Calculations on bismuth-doped Hf0.5Zr0.5O2 in the polar Pca2_1 phase, Bi on 18.8% of cation sites with compensating V_O on 4.69% of O sites (stress-free, one Hf13Zr13Bi6O61 SQS, monodomain, 1 = long axis, 3 = polarization direction with fluorite as the nonpolar reference) with GGA-PBEsol (remark: not checked against measurements; the polar phase is strongly distorted) yield a piezoelectric constant e33 of -0.21 C/m², a piezoelectric constant e31 of -0.71 C/m², a piezoelectric constant e32 of -1.80 C/m², a piezoelectric constant e15 of -0.08 C/m² and a piezoelectric constant e24 of 0.53 C/m². Calculations on Ga- and Nb-codoped o-Hf0.5Zr0.5O2 (Pca2₁), Ga at 12.5% and Nb at 12.5% of the cation sublattice (stress-free, one Hf12Zr12Ga4Nb4O64 SQS, monodomain, 1 = long axis, 3 = polarization direction with fluorite as the nonpolar reference) with r²SCAN+rVV10 (remark: not checked against measurements; functionals disagree widely) yield a piezoelectric constant e33 of -2.10 C/m². With r²SCAN+rVV10, we obtain for Sc- and Nb-codoped o-ZrO2 (Pca2₁), Sc at 6.25% and Nb at 6.25% of the cation sublattice (stress-free, one Zr28Sc2Nb2O64 SQS, monodomain, 1 = long axis, 3 = polarization direction with fluorite as the nonpolar reference) (remark: not checked against measurements) a piezoelectric constant e33 of -1.66 C/m², a piezoelectric constant e31 of -1.92 C/m², a piezoelectric constant e32 of -1.97 C/m², a piezoelectric constant e15 of -0.30 C/m² and a piezoelectric constant e24 of 0.76 C/m². Calculations on polar orthorhombic (Pca21) HfO2 with La on 12.5% of the cation sites, Ti on 6.25% of the cation sites and compensating vacancies on 3.12% of the O sites (stress-free, one quasi-random Hf26La4Ti2O62 cell, single domain, axis 1 the long one and 3 along the polarization as counted from fluorite) with DFT-LDA (remark: not checked against measurements; the polar phase is strongly distorted; functionals disagree widely) yield a piezoelectric constant e33 of -0.56 C/m². Calculations on La-doped wurtzite Ga0.75Sc0.25N with La on 4.17% of cation sites (no applied stress, one SQS realization with cell contents Ga34Sc12La2N48, uniformly poled (one domain)) with GGA-PBEsol (remark: not checked against measurements) yield a piezoelectric constant e33 of 1.65 C/m², a piezoelectric constant e31 of -0.53 C/m², a piezoelectric constant e15 of -0.32 C/m² and an e31,f of -1.32 C/m². Calculations on polar orthorhombic Hf0.5Zr0.5O2 whose cation sites are 6.25% La and 3.12% Ti, with 1.56% of the O sites vacant to compensate (stress-free, one Zr15Hf14La2TiO63 SQS, monodomain, 1 = long axis, 3 = polarization direction with fluorite as the nonpolar reference) with DFT-LDA (remark: not checked against measurements) yield a piezoelectric constant e33 of -1.66 C/m², a piezoelectric constant e31 of -1.09 C/m², a piezoelectric constant e32 of -1.55 C/m², a piezoelectric constant e15 of -0.17 C/m² and a piezoelectric constant e24 of 0.78 C/m². With r2SCAN meta-GGA, we obtain for wurtzite AlN with O on 6.25% of the anion sites and compensating vacancies on 2.08% of the cation sites ((0001) film at +1% biaxial strain, Al47N45O3 cell, single domain) (remark: not checked against measurements) a piezoelectric constant e33 of 1.62 C/m², a piezoelectric constant e31 of -0.58 C/m², a piezoelectric constant e15 of -0.24 C/m² and an e31,f of -1.07 C/m². With DFT-LDA, we obtain for polar orthorhombic (Pca21) ZrO2 ((101) film at +2% biaxial strain, single domain, axis 1 the long one and 3 along the polarization as counted from fluorite) (remark: not checked against measurements) a piezoelectric constant e33 of -1.68 C/m², a piezoelectric constant e31 of -1.71 C/m², a piezoelectric constant e32 of -1.61 C/m², a piezoelectric constant e15 of -0.22 C/m² and a piezoelectric constant e24 of 0.87 C/m². Calculations on lutetium-doped ZrO2 in the polar Pca2_1 phase, Lu on 6.25% of cation sites with compensating V_O on 1.56% of O sites (stress-free, one Zr30Lu2O63 SQS, monodomain, 1 = long axis, 3 = polarization direction with fluorite as the nonpolar reference) with r²SCAN+rVV10 (remark: not checked against measurements) yield a piezoelectric constant e33 of -1.43 C/m², a piezoelectric constant e31 of -1.25 C/m², a piezoelectric constant e32 of -1.72 C/m², a piezoelectric constant e15 of -0.17 C/m² and a piezoelectric constant e24 of 0.71 C/m². With r²SCAN+rVV10, we obtain for wurtzite AlN co-doped with Mg (8.33% of cation sites) and Si (8.33% of cation sites) ((0001)-oriented film at +3% biaxial strain, single Al40Mg4Si4N48 special quasirandom structure, monodomain) (remark: not checked against measurements) a piezoelectric constant e33 of 2.15 C/m², a piezoelectric constant e31 of -0.43 C/m², a piezoelectric constant e15 of -0.11 C/m² and an e31,f of -1.25 C/m². Calculations on wurtzite AlN with In on 8.33% of the cation sites ((0001) film at +3% biaxial strain, one quasi-random Al44In4N48 cell, single domain) with DFT-LDA (remark: not checked against measurements) yield a piezoelectric constant e33 of 2.19 C/m², a piezoelectric constant e31 of -0.50 C/m², a piezoelectric constant e15 of -0.19 C/m² and an e31,f of -1.36 C/m². Calculations on gadolinium-doped HfO2 in the polar Pca2_1 phase, Gd on 6.25% of cation sites with compensating V_O on 1.56% of O sites (biaxially strained (-3%) (001) film, one Hf30Gd2O63 special quasi-random supercell, monodomain state, direction 1 the long axis and direction 3 the polar axis, with P measured from fluorite) with r²SCAN+rVV10 (remark: not checked against measurements; functionals disagree widely) yield a piezoelectric constant e33 of -0.71 C/m². With r²SCAN+rVV10, we obtain for polar orthorhombic (Pca21) Hf0.5Zr0.5O2 with Ba on 3.12% of the cation sites and compensating vacancies on 1.56% of the O sites (stress-free, one quasi-random Zr16Hf15BaO63 cell, single domain, axis 1 the long one and 3 along the polarization as counted from fluorite) (remark: not checked against measurements) a piezoelectric constant e33 of -1.51 C/m², a piezoelectric constant e31 of -1.59 C/m², a piezoelectric constant e32 of -1.80 C/m², a piezoelectric constant e15 of -0.25 C/m² and a piezoelectric constant e24 of 0.60 C/m². Calculations on wurtzite AlN co-doped with Zn (8.33% of cation sites) and Hf (8.33% of cation sites) ((0001)-oriented film at -1% biaxial strain, single Al40Zn4Hf4N48 special quasirandom structure, monodomain) with GGA-PBEsol (remark: not checked against measurements) yield a piezoelectric constant e33 of 1.66 C/m², a piezoelectric constant e31 of -0.75 C/m², a piezoelectric constant e15 of -0.40 C/m² and an e31,f of -1.36 C/m². Calculations on o-ZrO2 (Pca2₁, polar) with 1.56% of O sites vacant and uncompensated ((001) film, biaxial misfit strain -2%, Zr32O63 computational cell, one domain, axis 1 longest, P defined relative to fluorite and pointing along axis 3) with GGA-PBEsol (remark: not checked against measurements) yield a piezoelectric constant e33 of -1.12 C/m², a piezoelectric constant e31 of -0.78 C/m², a piezoelectric constant e32 of -1.85 C/m², a piezoelectric constant e15 of -0.05 C/m² and a piezoelectric constant e24 of 0.90 C/m². Calculations on wurtzite AlN with Gd on 8.33% of the cation sites ((0001) film at +1% biaxial strain, one quasi-random Al44Gd4N48 cell, single domain) with r²SCAN+rVV10 (remark: not checked against measurements) yield a piezoelectric constant e33 of 1.81 C/m², a piezoelectric constant e31 of -0.58 C/m², a piezoelectric constant e15 of -0.27 C/m² and an e31,f of -1.23 C/m². Calculations on wurtzite Zn0.67Mg0.33O with uncompensated vacancies on 2.08% of the O sites (stress-free, one quasi-random Zn32Mg16O47 cell, single domain) with DFT-LDA (remark: not checked against measurements) yield a piezoelectric constant e33 of 1.41 C/m², a piezoelectric constant e31 of -0.64 C/m², a piezoelectric constant e15 of -0.46 C/m² and an e31,f of -1.41 C/m². Calculations on wurtzite Al0.67Sc0.33N with Mg on 12.5% of the cation sites and compensating vacancies on 4.17% of the N sites (stress-free, one quasi-random Al26Sc16Mg6N46 cell, single domain) with r²SCAN+rVV10 (remark: not checked against measurements) yield a piezoelectric constant e33 of 2.81 C/m², a piezoelectric constant e31 of -0.65 C/m², a piezoelectric constant e15 of -0.24 C/m² and an e31,f of -2.79 C/m². Calculations on wurtzite ZnO with 8.33% of the anions replaced by Se (no external stress, supercell composition Zn48O44Se4, one polar domain) with DFT-LDA (remark: not checked against measurements) yield a piezoelectric constant e33 of 1.29 C/m², a piezoelectric constant e31 of -0.60 C/m², a piezoelectric constant e15 of -0.49 C/m² and an e31,f of -1.23 C/m². Calculations on chromium-doped Hf0.5Zr0.5O2 in the polar Pca2_1 phase, Cr on 18.8% of cation sites with compensating V_O on 4.69% of O sites (stress-free, one Hf13Zr13Cr6O61 SQS, monodomain, 1 = long axis, 3 = polarization direction with fluorite as the nonpolar reference) with GGA-PBEsol (remark: not checked against measurements) yield a piezoelectric constant e33 of -1.68 C/m², a piezoelectric constant e31 of -0.76 C/m², a piezoelectric constant e32 of -0.89 C/m², a piezoelectric constant e15 of -0.18 C/m² and a piezoelectric constant e24 of 0.48 C/m². With r2SCAN meta-GGA, we obtain for polar orthorhombic (Pca21) Hf0.25Zr0.75O2 with Sr on 3.12% of the cation sites and compensating vacancies on 1.56% of the O sites (stress-free, one quasi-random Zr24Hf7SrO63 cell, single domain, axis 1 the long one and 3 along the polarization as counted from fluorite) (remark: not checked against measurements) a piezoelectric constant e33 of -1.37 C/m², a piezoelectric constant e31 of -1.75 C/m², a piezoelectric constant e32 of -1.84 C/m², a piezoelectric constant e15 of -0.30 C/m² and a piezoelectric constant e24 of 0.62 C/m². Calculations on Pca2₁ ZrO2 with 6.25% Ce on the cation sites (biaxially strained (-2%) (111) film, one Zr30Ce2O64 special quasi-random supercell, monodomain state, direction 1 the long axis and direction 3 the polar axis, with P measured from fluorite) with GGA-PBEsol (remark: not checked against measurements) yield a piezoelectric constant e33 of -2.17 C/m², a piezoelectric constant e31 of -1.13 C/m², a piezoelectric constant e32 of -1.94 C/m², a piezoelectric constant e15 of -0.11 C/m² and a piezoelectric constant e24 of 0.84 C/m². Calculations on polar orthorhombic (Pca21) HfO2 with Zn on 9.38% of the cation sites and compensating vacancies on 4.69% of the O sites (stress-free, one quasi-random Hf29Zn3O61 cell, single domain, axis 1 the long one and 3 along the polarization as counted from fluorite) with r²SCAN+rVV10 (remark: not checked against measurements) yield a piezoelectric constant e33 of -0.99 C/m², a piezoelectric constant e31 of -0.36 C/m², a piezoelectric constant e32 of -0.99 C/m², a piezoelectric constant e15 of 0.14 C/m² and a piezoelectric constant e24 of 0.75 C/m². With r²SCAN+rVV10, we obtain for wurtzite AlN co-doped with Mg (16.7% of cation sites) and Si (16.7% of cation sites) ((0001)-oriented film at +1% biaxial strain, single Al32Mg8Si8N48 special quasirandom structure, monodomain) (remark: not checked against measurements) a piezoelectric constant e33 of 1.64 C/m², a piezoelectric constant e31 of -0.52 C/m², a piezoelectric constant e15 of -0.24 C/m² and an e31,f of -1.05 C/m². With HSE06 hybrid DFT, we obtain for Pca2₁ HfO2 with 6.25% Sn on the cation sites (stress-free, one Hf30Sn2O64 SQS, monodomain, 1 = long axis, 3 = polarization direction with fluorite as the nonpolar reference) (remark: not checked against measurements) a piezoelectric constant e33 of -1.76 C/m², a piezoelectric constant e31 of -2.74 C/m², a piezoelectric constant e32 of -1.71 C/m², a piezoelectric constant e15 of -0.46 C/m² and a piezoelectric constant e24 of 0.43 C/m². With r²SCAN+rVV10, we obtain for Pca2₁ HfO2 with 12.5% Ti on the cation sites (stress-free, one Hf28Ti4O64 SQS, monodomain, 1 = long axis, 3 = polarization direction with fluorite as the nonpolar reference) (remark: not checked against measurements; functionals disagree widely) a piezoelectric constant e33 of -1.84 C/m². Calculations on wurtzite AlN co-doped with Ca (8.33% of cation sites) and Zr (8.33% of cation sites) ((0001)-oriented film at +3% biaxial strain, single Al40Ca4Zr4N48 special quasirandom structure, monodomain) with DFT-LDA (remark: not checked against measurements) yield a piezoelectric constant e33 of 2.83 C/m², a piezoelectric constant e31 of -0.59 C/m², a piezoelectric constant e15 of -0.19 C/m² and an e31,f of -2.25 C/m². With GGA-PBEsol, we obtain for Pca2₁ HfO2 with 6.25% Ce on the cation sites (biaxially strained (+1%) (111) film, one Hf30Ce2O64 special quasi-random supercell, monodomain state, direction 1 the long axis and direction 3 the polar axis, with P measured from fluorite) (remark: not checked against measurements) a piezoelectric constant e33 of -1.31 C/m², a piezoelectric constant e31 of -1.80 C/m², a piezoelectric constant e32 of -1.44 C/m², a piezoelectric constant e15 of -0.26 C/m² and a piezoelectric constant e24 of 0.68 C/m². Calculations on Gd-doped wurtzite GaN with Gd on 33.3% of cation sites ((0001)-oriented film at -2% biaxial strain, single Ga32Gd16N48 special quasirandom structure, monodomain) with r2SCAN meta-GGA (remark: not checked against measurements) yield a piezoelectric constant e33 of 0.94 C/m², a piezoelectric constant e31 of -0.72 C/m², a piezoelectric constant e15 of -0.55 C/m² and an e31,f of -1.17 C/m². With r2SCAN meta-GGA, we obtain for Yb-doped wurtzite AlN with Yb on 25% of cation sites (no applied stress, one SQS realization with cell contents Al36Yb12N48, uniformly poled (one domain)) (remark: not checked against measurements) a piezoelectric constant e33 of 1.96 C/m², a piezoelectric constant e31 of -0.71 C/m², a piezoelectric constant e15 of -0.32 C/m² and an e31,f of -1.63 C/m². Calculations on polar orthorhombic (Pca21) Hf0.5Zr0.5O2 with La on 6.25% of the cation sites, Si on 3.12% of the cation sites and compensating vacancies on 1.56% of the O sites (stress-free, one quasi-random Zr15Hf14La2SiO63 cell, single domain, axis 1 the long one and 3 along the polarization as counted from fluorite) with DFT-LDA (remark: not checked against measurements) yield a piezoelectric constant e33 of -1.26 C/m², a piezoelectric constant e31 of -0.43 C/m², a piezoelectric constant e32 of -1.33 C/m², a piezoelectric constant e15 of 0.16 C/m² and a piezoelectric constant e24 of 0.80 C/m². With r2SCAN meta-GGA, we obtain for wurtzite GaN with Zn on 8.33% of the cation sites and Ti on 8.33% of the cation sites ((0001) film at +2% biaxial strain, one quasi-random Ga40Zn4Ti4N48 cell, single domain) (remark: not checked against measurements) a piezoelectric constant e33 of 1.16 C/m², a piezoelectric constant e31 of -0.17 C/m², a piezoelectric constant e15 of -0.12 C/m² and an e31,f of -0.52 C/m².